Simulation summary

trigonal CdMgTe₂ [P3m1, #156] / PET-OMat-S (machine-learned potential) / lowest optical phonon at the zone centre (negative if imaginary) 34.21 cm⁻¹
cubic Li₃Cd [Fm3̄m, #225] / GGA-PBEsol / lowest optical phonon at the zone centre (negative if imaginary) 179.7 cm⁻¹
hexagonal WC, +2.4% shear strain between [1-100] and [11-20] / GGA-PBEsol / lowest optical phonon at the zone centre (negative if imaginary) 590.6 cm⁻¹
triclinic SiGe [P1, #1] / GFN1-xTB (tight binding) / lowest optical phonon at the zone centre (negative if imaginary) 81.32 cm⁻¹
orthorhombic In₂GaN₃ [Imm2, #44] / GGA-PBEsol / lowest optical phonon at the zone centre (negative if imaginary) 103.5 cm⁻¹
orthorhombic ScGa₂AlN₄ [Cmmm, #65] / PET-OMAD-S (machine-learned potential) / lowest optical phonon at the zone centre (negative if imaginary) 141.7 cm⁻¹
Zr3N4 [I-43d] / GGA-PBE / lowest optical phonon at the zone centre (negative if imaginary) 83.14 cm⁻¹
trigonal GaAl₃N₄ [P3m1, #156], -1% biaxial strain in the (0001) plane / GGA-PBEsol / lowest optical phonon at the zone centre (negative if imaginary) 127.9 cm⁻¹ / mean electronic relative permittivity 4.809
hexagonal AlB₃N₂P₂ [P6̄m2, #187] / GFN1-xTB (tight binding) (remark: doubtful: it relaxed to a cell whose proportions differ from the given one's by over 8%) / lowest optical phonon at the zone centre (negative if imaginary) -270.0 cm⁻¹
orthorhombic SrTiO₃ [Amm2, #38], +3% uniaxial strain along [001], other dimensions held / GGA-PBE / lowest optical phonon at the zone centre (negative if imaginary) 93.74 cm⁻¹ / mean electronic relative permittivity 5.550 / long-wavelength refractive index (mean over directions) 2.356 [measured: unstrained SrTiO3 (Pm-3m): electronic permittivity = 6.2 (from n squared); unstrained SrTiO3 (cubic perovskite, Pm-3m): refractive index = 2.38 (single crystal, n0)]
trigonal In₂CrO₆ [P3̄1m, #162], +1.5% uniaxial strain along [0001] / GGA-PBEsol / lowest optical phonon at the zone centre (negative if imaginary) -135.7 cm⁻¹
AuBr, sheet, +2% biaxial strain in its plane / r²SCAN / lowest optical phonon at the zone centre (negative if imaginary) 33.31 cm⁻¹
orthorhombic NiB [Cmcm, #63], +1.5% uniaxial strain along [001] / r²SCAN+rVV10 / lowest optical phonon at the zone centre (negative if imaginary) 201.4 cm⁻¹
tetragonal GaAlP₂ [P4̄m2, #115] / GGA-PBEsol / lowest optical phonon at the zone centre (negative if imaginary) 116.8 cm⁻¹
AlB2-type NbB2 [P6/mmm] / GGA-PBEsol / lowest optical phonon at the zone centre (negative if imaginary) 434.4 cm⁻¹
1T-TaSe₂ / r²SCAN+rVV10 / lowest optical phonon at the zone centre (negative if imaginary) 148.9 cm⁻¹
trigonal TiSnS₄ [P3̄m1, #164] / LDA / lowest optical phonon at the zone centre (negative if imaginary) 33.85 cm⁻¹
cubic Laves phase YIr₂, -1.5% biaxial strain in the (001) plane / MACE-MPA-0 (machine-learned potential) / lowest optical phonon at the zone centre (negative if imaginary) 76.69 cm⁻¹
C, sheet, -2% uniaxial strain in its plane, at right angles to a shortest lattice vector / GGA-PBEsol / lowest optical phonon at the zone centre (negative if imaginary) 872.5 cm⁻¹
rhombohedral MgZnO₂ [R3̄m, #166], -2% uniaxial strain along [0001] / GGA-PBEsol / lowest optical phonon at the zone centre (negative if imaginary) 118.0 cm⁻¹ / mean electronic relative permittivity 4.088 / long-wavelength refractive index (mean over directions) 2.022 / birefringence (extraordinary less ordinary index) -0.052
CuPt-ordered Ga₂PAs, +1.5% biaxial strain in the (11-20) plane / GGA-PBEsol / lowest optical phonon at the zone centre (negative if imaginary) 69.20 cm⁻¹
cubic Cu₂SnO₄ [Fd3̄m, #227] / MACE-MPA-0 (machine-learned potential) / lowest optical phonon at the zone centre (negative if imaginary) 56.30 cm⁻¹
TiWNi3Al3 [R3m] / EAM (force field) / lowest optical phonon at the zone centre (negative if imaginary) 59.48 cm⁻¹
trigonal SnSi₅C₆ [P3m1, #156] / r²SCAN / lowest optical phonon at the zone centre (negative if imaginary) 94.84 cm⁻¹ / mean electronic relative permittivity 7.033